compound & symmetry & case & method & remark & result & lab value \\
\hline
Ti3Ta2Nb2N7 & R3m & pressure: 6 GPa & GGA-PBE & - & a 3.039 Å; c-axis lattice parameter 53.04 Å; crystallographic density D_x 9.270 g/cm^3; mean nearest-neighbor separation 2.146 Å; shortest Nb–neighbor distance in the first coordination shell 2.185 Å; first-shell Nb bond distance (max.) 2.225 Å & - \\
InNaO & P4/mmm & - & r2SCAN+rVV10 & - & mean density of states in a window of roughly ±0.2 eV centred on E_F 0.190 states/eV per atom; mean carrier speed at the Fermi energy 6.770 10⁵ m/s & - \\
CdV2F12 & I-42d & - & PBE+U & - & a 7.999 Å; c-axis lattice parameter 15.98 Å & - \\
SnGeSi2O8 & P1 & +1.5% [001] uniaxial strain & GLLB-SC & doubtful & harmonic average of the effective mass of holes over crystal directions 7.882 m0 & - \\
In3GaTe4 & P3m1 & -3% biaxial strain in the (0001) plane, other dimensions held & HSE06@PBE & - & computed smallest valence-to-conduction band gap at the same k-point 1.284 eV & - \\
CdSnTe3 & R3m & +1.5% [1-100] uniaxial strain & GGA-PBE & - & a 4.437 Å; c-axis lattice parameter 27.57 Å; crystallographic density D_x 6.576 g/cm^3; mean nearest-neighbor separation 3.005 Å; shortest Cd–neighbor distance in the first coordination shell 2.921 Å; first-shell Cd bond distance (max.) 3.181 Å & - \\
MnBr2 (manganese dibromide) & C2/m & constrained to the MnCl2 lattice & DFT-LDA & - & magnetic moment per atom 0.00 μ_B/atom & - \\
Ba2SrZr3O9 & Cmmm & pressure: 20 GPa & GGA-PBEsol & - & a 5.714 Å; cell parameter along the b axis 17.11 Å; c-axis lattice parameter 4.035 Å; crystallographic density D_x 6.565 g/cm^3; mean nearest-neighbor separation 2.176 Å; mean bond length between the Zr site and its 6 nearest neighbours 2.018 Å & - \\
NiHI & P6_3/mmc & - & GGA-PBEsol & - & computed E_gap 0.00 eV & - \\
ordered Sn0.5Si0.5O2 & P-42_1m & - & SevenNet-l3i5 (machine-learned potential) & - & compression modulus 210 GPa & - \\
Sr2ZrSnO6 & I4/m & pressure: 6 GPa & r²SCAN & - & cell volume per atom 13.2 Å3/atom & - \\
ScBN2 & C2/m & +1.2% biaxial strain in the (001) plane & GGA-PBE & - & a 11.34 Å; cell parameter along the b axis 2.735 Å; c-axis lattice parameter 5.450 Å; crystallographic density D_x 3.659 g/cm^3; mean nearest-neighbor separation 1.666 Å; shortest N–neighbor distance in the first coordination shell 1.425 Å & - \\
VRh3O6 & Cmmm & - & PBE+U & - & maximum site-projected spin moment 1.980 Bohr magnetons & - \\
TaW3C2N2 & Pmm2 & (001)-plane biaxial strain: -1% & MACE-MPA-0 (machine-learned potential) & - & cell volume per atom 10.2 Å3/atom & - \\
MgS (magnesium sulphide) & P3m1 & (0001) in-plane biaxial strain of +2%, no out-of-plane cell relaxation & GGA-PBE & - & mean nearest-neighbor separation 2.491 Å; shortest S–neighbor distance in the first coordination shell 2.484 Å; first-shell S bond distance (max.) 2.505 Å & - \\
FeNiBP & Pm & pressure: 6 GPa & GGA-PBE & - & computed E_gap 0.00 eV & - \\
VCrSe2 & C2/m & - & GGA-PBE & - & magnetic moment per atom 0.00 μ_B/atom & - \\
Sn2BiNbO6 & Pmm2 & - & rVV10 & without LO-TO splitting & highest optical phonon frequency at Γ 820 1/cm & - \\
CdCu3O4 & Pm & pressure: 10 GPa & GGA-PBEsol & - & N(E_F) 0.575 states/eV per atom & - \\
MgAg6Zn & P4/mmm & - & PET-OMAD-S (machine-learned potential) & - & cell volume per atom 16.4 Å3/atom & - \\
Sc3YB2N6 & Cm & - & GGA-PBEsol & - & cell volume per atom 14.5 Å3/atom & - \\
TaW3C2 & P6_3/mmc & (10-10)-plane biaxial strain: -1.5% & GGA-PBEsol & - & mean density of states in a window of roughly ±0.4 eV centred on E_F 0.669 states/eV per atom; E_strained − E_unstrained 8.188 meV atom⁻¹; direction-averaged in-plane stress σ_ip (positive for tension) -6.231 GPa & - \\
HfTiSi2O8 & P2 & - & r²SCAN & - & a 5.207 Å; cell parameter along the b axis 5.249 Å; c-axis lattice parameter 5.228 Å; crystallographic density D_x 5.433 g/cm^3; mean nearest-neighbor separation 1.808 Å; angle between the a and c axes of the conventional cell 118.6 deg & - \\
InBiO4 & Cmcm & - & SevenNet-0 (machine-learned potential) & - & cell volume per atom 15.9 Å3/atom & - \\
LuAgSb4O12 & P-1 & - & PET-MAD-S 1.6 (machine-learned potential) & - & frequency of the lowest Γ-point optical mode (negative values denote imaginary frequencies) 52.85 1/cm & - \\
Ga2Al3Sb2As3 & R3m & - & PET-MAD-S 1.6 (machine-learned potential) & - & G_Hill 34.92 GPa; Young's modulus E in the Hill approximation 87.60 GPa; C11 110.2 GPa; C12 36.51 GPa; C13 29.57 GPa; C33 123.4 GPa & - \\
L12 Ni3Mn & - & (111)-plane biaxial strain: -1% & GGA-PBE & - & mean density of states in a window of roughly ±0.2 eV centred on E_F 1.060 states/eV per atom; spin polarization near the Fermi level 11.80 %; maximum site-projected spin moment 2.993 Bohr magnetons & unstrained Ni3Mn (Pm-3m): ordered moment = 3.18 μB (powder, for Mn, ordered, W = 0.905, neutron diffraction) \\
NaBiTi2O6 (NBT) & R3 & pressure: 4 GPa & DFT-LDA & - & relative enthalpy ΔH vs. the P4mm polymorph -26.94 meV atom⁻¹ & - \\
211 MAX phase Zr2AlC & - & -1% [0001] uniaxial strain & GGA-PBEsol & - & cell volume per atom 16.9 Å3/atom & - \\
Pb2BiTaO6 & P4/mmm & - & GGA-PBE & - & mean density of states in a window of roughly ±0.2 eV centred on E_F 0.163 states/eV per atom & - \\
ScZnInO4 & R3m & - & GGA-PBEsol & - & cell volume per atom 12.6 Å3/atom & - \\
Zn2Ge & Fd-3m & on the lattice of Au2Ge & rev-vdW-DF2 & - & computed E_gap 0.00 eV & - \\